AgIn4 in I4/mmm, (110) surface, 9.3 Å film by r²SCAN+D4 -> workfunction 4.07 eV
SrMgPtGa2 in Imm2, (100) surface, 8.7 Å film by PBEsol -> workfunction 3.66 eV
intermetallic VRh₂, (100)-cut slab, thickness ≈ 10 Å, Cu substituted for the outermost Rh by PBEsol -> workfunction 4.68 eV
tetragonal intermetallic NiCu₃(110) surface in P4/mmm, slab thickness = 5.3 Å by r²SCAN+rVV10 -> workfunction 4.85 eV
tetragonal intermetallic Hf₅VRu₄(110) surface in P4/mmm, slab thickness = 6.8 Å by r²SCAN -> workfunction 4.39 eV
tetragonal intermetallic V₂MoAu(110) surface in P4/mmm, slab thickness = 11.0 Å by PBEsol -> workfunction 4.74 eV
FeCo4Ni7 in P-1, (001) surface, 6.0 Å film by LDA -> workfunction 5.24 eV
monoclinic intermetallic Au₄Ag₃Sn₂(100) surface in C2/m, slab thickness = 4.4 Å by SG4 -> workfunction 3.96 eV
CoNi2InSb in P-6m2, (11-20) surface, 4.1 Å film by PBEsol -> workfunction 4.44 eV
tetragonal intermetallic MnAuAg(110) surface in I4mm, slab thickness = 7.1 Å by HSE06 -> workfunction 4.41 eV
hexagonal nickel nitride (Ni₃N) in P6₃22, (112̄0)-oriented surface, slab thickness = 9.1 Å by HSE06 -> workfunction 4.58 eV
Hf2AlB6, (10-10) film, about 9 Å thick ({11-20} on the underlying hexagonal axes), with Zr for the outermost Hf by PBEsol -> workfunction 4.03 eV